Computed values

With HSE06+D3(BJ), we obtain for Ta2Sn2S7Se (P3m1) a DOS within ~0.4 eV of E_F of 0.219 states/eV per atom.